Crystal, Space group, Theory, Result
SrRh4As2 (strontium rhodium arsenide), P42/mnm, r2SCAN, elastic modulus c11 216 GPa; elastic modulus c12 137 GPa; elastic modulus c13 122 GPa; elastic modulus c33 266 GPa; elastic modulus c44 65.8 GPa; elastic modulus c66 97.1 GPa
Zn4MnSe4S, Imm2, r2SCAN, elastic modulus c44 36.8 GPa; elastic modulus c55 37.2 GPa; elastic modulus c66 16.5 GPa
Mn3Cr2Nb(PO4)6, P1, r2SCAN+U, elastic modulus c45 -0.1 GPa; elastic modulus c46 6.9 GPa; elastic modulus c56 5.4 GPa
Ba2BiCu2S5 (barium bismuth copper sulfide), C2/m, r2SCAN, elastic modulus c44 24.0 GPa; elastic modulus c55 26.9 GPa; elastic modulus c66 36.2 GPa; elastic modulus c15 -6.4 GPa; elastic modulus c25 -3.5 GPa; elastic modulus c35 -3.8 GPa
TeF4, P212121, r2SCAN+rVV10, elastic modulus c44 16.9 GPa; elastic modulus c55 10.6 GPa; elastic modulus c66 18.2 GPa
KLi4NbO5, P-1, r2SCAN, elastic modulus c44 34.4 GPa; elastic modulus c55 46.8 GPa; elastic modulus c66 49.2 GPa; elastic modulus c14 0.9 GPa; elastic modulus c15 -2.4 GPa; elastic modulus c16 0.2 GPa
intermetallic Ca9Al4, I4/m, r2SCAN, elastic modulus c16 -3.1 GPa
Ni2Rh3Pt4, C2/m, r2SCAN, elastic modulus c44 137 GPa; elastic modulus c55 96.1 GPa; elastic modulus c66 132 GPa; elastic modulus c15 22.3 GPa; elastic modulus c25 8.0 GPa; elastic modulus c35 -23.6 GPa